When the (001) facet of LaZnGa3 in P21/m, monoclinic (film thickness 17.1 Å) is calculated with PBEsol, the work function is 4.5 eV.

When the (001) facet of Mo3Zn2N in P4132, cubic (film thickness 8.4 Å) is calculated with r²SCAN+D3(BJ), the work function is 4.3 eV.

We ran LDA on the (001) facet of Pd4As in P-421c, tetragonal (film thickness 11.3 Å) and found that its work function is 5.1 eV.

We ran HSEsol on the (110) facet of Mn2Fe3Pt2Ni3 in P4mm, tetragonal (film thickness 3.7 Å) (remark: not the ground state) and found that its work function is 4.4 eV.

When the (10-10) surface of BaPt3 in R-3m (7.9 Å film) is calculated with HSE12s (remark: doubtful), the work function is 3.6 eV.

When a (0001)-oriented film of Au3Sb2 (roughly 8 Å in thickness, outermost Au sites occupied by Cu) is calculated with PBEsol+SOC, the work function is 4.0 eV.

When the (101) facet of Zr4Ag in I4/m, tetragonal (film thickness 3.6 Å) is calculated with BEEF-vdW, the work function is 3.5 eV.

We ran PBEsol on the (10-10) facet of Sc4Rh2AuCu in R-3m, rhombohedral (film thickness 5.3 Å) and found that its work function is 3.4 eV.

We ran PBEsol on the (110) facet of Ti2NbIn in Fm-3m, cubic (film thickness 6.9 Å) and found that its work function is 4.4 eV.

When the (010) facet of Nb3MoCN2 in Immm, orthorhombic (film thickness 10.9 Å) is calculated with HSE06, the work function is 3.4 eV.

We ran PBEsol on the (100) facet of Co3Ag2Al in C2/m, monoclinic (film thickness 8.1 Å) and found that its work function is 4.4 eV.

When a sheet of PdF4 is calculated with PBEsol, the work function is 9.1 eV.

We ran r²SCAN on a (100)-oriented film of Au2Ag12In5 (thickness ≈ 13 Å, indices referred to the ordered cell, Pd substituted for the outermost In) and found that its work function is 4.4 eV.

We ran HSE12s on a (010)-oriented film of MgCoGa2 (thickness ≈ 7 Å, indices referred to the ordered cell, Sn substituted for the outermost Ga) (remark: doubtful: this k-mesh is coarse for a metal) and found that its work function is 4.6 eV.

When the (100) facet of CoTi2S4 in C2/m, monoclinic (film thickness 16.4 Å) is calculated with PBEsol, the work function is 3.3 eV.

We ran r²SCAN+SOC on the (110) facet of CrTaC2 in P4/mmm, tetragonal (film thickness 4.3 Å) (remark: doubtful) and found that its work function is 3.7 eV.

We ran vdW-DF-C09 on the (100) facet of YPt2Cu2 in I4/mmm, tetragonal (film thickness 3.7 Å) and found that its work function is 4.0 eV.

We ran HSE06 on the (110) facet of PdAuIn2 in Fm-3m, cubic (film thickness 11.7 Å) (remark: doubtful) and found that its work function is 4.4 eV.

We ran HSE06 on the (110) surface of Ag4Cu in C2/c (8.7 Å film) and found that its work function is 4.1 eV.

We ran HSE12s on the (10-11) facet of AlB2-type TiB2 in P6/mmm, hexagonal (film thickness 12.1 Å) and found that its work function is 4.5 eV. Measurements on TiB2 (P6/mmm) find a work function of 4.1 eV (298 K).

When the (100) surface of D022 NbAl3 in I4/mmm (9.6 Å film) is calculated with PBEsol, the work function is 4.4 eV.

We ran r²SCAN on the (001) facet of Y2Sb in Pnma, orthorhombic (film thickness 14.4 Å) and found that its work function is 3.6 eV.

When a (100)-oriented film of Ca2Au2Zn (thickness ≈ 11 Å, indices referred to the ordered cell) is calculated with LDA, the work function is 3.0 eV.

When the (10-10) facet of In3Ga4Ge2 in P-62m, hexagonal (film thickness 6.3 Å) is calculated with SG4, the work function is 4.0 eV.